DFT results

- monoclinic AlIn₂P₃ in Cc: LDA ΔH_f -0.35 eV atom⁻¹
- hcp Cs, (0001) surface, slab thickness = 13.2 Å: PBEsol near-Fermi-level density of states (DOS, window half-width ≈ 0.2 eV) 1.236 states/eV per atom
- monoclinic Al₅GaN₆ in Cm, neutral N-site vacancy (site 6 of 6), 36-atom simulation cell: PBE mean outward relaxation of the nearest neighbours around the defect -0.021 Å, largest displacement magnitude among host-lattice atoms 0.103 Å
- CdSb-type ZnSb, (001) surface, slab thickness = 4.0 Å: PBEsol surface energy per unit area 0.46 J/m^2
- triclinic Sn₂Ba₂NaK₃O₈ in P1: MACE-MPA-0 (machine-learned potential) modulus of rigidity (Hill average) 27.27 GPa, E_Hill 68.03 GPa, highest zone-center phonon frequency of the computed cell 482.9 cm-1, alloy formation enthalpy from the C2/m parent compounds K₂BaSnO₄ and Na₂BaSnO₄ 8.037 meV per atom
- rhombohedral GeSi₃ in R3m, C-on-Ge substitution (site 2 of 4), 1 in every 12 substituted: PBEsol lattice parameter a 3.852 Å, cell parameter along the c axis 75.42 Å, mean distance between the dopant and its 4 nearest neighbours 1.999 Å, ΔV_atom/V_atom -2.788 %
- alpha-Cr₂O₃, neutral Cr-site vacancy, 40-atom simulation cell: PBEsol theoretical widest gap in the density of states around E_F 0.778 eV, theoretical energy gap between occupied and unoccupied states 0.107 eV; vs experiment: undoped Cr2O3 (R-3c): band gap 3.3 eV (crystalline)
- monoclinic Sb₂S₃ in C2/m, Bi-on-S substitution (3-fold site), 1 in every 18 substituted: r2SCAN+rVV10 (remark: doubtful: it includes the strain energy of another functional's geometry) substitutional energy 1.57 eV
- cubic BiIn in F4̄3m, (110) surface, slab thickness = 4.8 Å: PBE electron affinity χ 3.68 eV
- rhombohedral HfY₂B₆ in R3̄m: PBEsol atomic volume 11.1 Å^3/atom
- Al, (111)-oriented film, thickness ~12 Å, Sn replacing the outermost Al atoms: LDA work function 4.38 eV
- tetragonal AlIn₂Sb₃ in I4̄m2, (100) surface, slab thickness = 9.1 Å: PBEsol surface energy per unit area 0.49 J/m^2